{"compound": "YMoN3", "space_group": "#40", "method": "PBEsol", "transverse speed of sound in a polycrystal [km/s]": 3.440, "elastic Debye temperature [K]": 470.8}